{"compound": "chalcopyrite lithium indium telluride", "system": "wavelength: 1550", "method": "at 1550 nm, r2SCAN carried to HSE06's gap by Miller's rule", "maximum phase-matched effective nonlinear coefficient at 1550 nm [pm/V]": 0.00, "phase-matched figure of merit d_eff²/n³ at 1550 nm [pm²/V²]": 0.00, "Kurtz–Perry effective NLO coefficient d_KP at a fundamental wavelength of 1550 nm [pm/V]": 37.20, "co-polarized second-harmonic d coefficient at 1550 nm along the optimal direction [pm/V]": 50.82}
{"compound": "lithium cerium nitride Li2CeN2", "space_group": "P-3m1", "method": "r2SCAN", "energy above the convex hull of competing phases [meV/atom]": -145}
{"compound": "SrMgSn3 intermetallic", "space_group": "I4mm", "method": "r2SCAN", "ΔE_f [eV per atom]": -0.30}
{"compound": "RePt6Cu2", "space_group": "P-3m1", "method": "r2SCAN+rVV10, from the optical spectrum", "intraband plasma frequency [eV]": 6.56}